## Fe$_2$PtPd (space group Cmmm), pressure: 8 GPa
PBEsol results
lattice constant a: 5.299 Å
b lattice parameter: 7.366 Å
c-axis lattice parameter: 2.648 Å
crystallographic density D$_x$: 13.28 g/cc
⟨d$_{NN}$⟩: 2.627 Å
minimum first-shell distance around Fe: 2.627 Å

## Ga2SeTe2, sheet, on the lattice of Sc2SeTe2
PBE results
calculated band gap: 0.00 eV

## Co$_2$AlNi (space group Pmmm)
LDA results
remark: doubtful: it includes the strain energy of another functional's geometry
formation energy per atom: -0.15 eV atom⁻¹

## SiGe$_7$ (space group P3m1)
PBE results
isotropic shear modulus μ (Hill approximation): 47.21 GPa
modulus of elasticity (Hill average): 113.2 GPa
elastic modulus C$_{11}$: 131.2 GPa
elastic modulus C$_{12}$: 33.60 GPa
elastic modulus C$_{13}$: 22.63 GPa
elastic modulus C$_{33}$: 143.0 GPa